{"compound": "α-AlF3(01-12), six-coordinated site", "system": "reaction Al* + 3 F* + 2 HCOOH(g) → Al vacancy + AlF(HCOO)2(g) + 2 HF(g) at a top Al atom (originally bonded to 6 F), 1.92 nm² slab cell", "method": "rev-vdW-DF2//r2SCAN+rVV10", "remark": "r2SCAN+rVV10 missed its lab check on which materials etch", "overall reaction energy per atom removed [eV]": 4.73}
{"compound": "β-ZrF4 (100) surface", "system": "reaction Zr* + 4 F* + 4 H2O(g) → Zr vacancy + Zr(OH)4(g) + 4 HF(g) at a top Zr atom (originally bonded to 6 F), 1.54 nm² slab cell", "method": "HSE06-D3(BJ)//r2SCAN+rVV10", "remark": "r2SCAN+rVV10 missed its lab check on which materials etch", "overall reaction energy per atom removed [eV]": 5.33}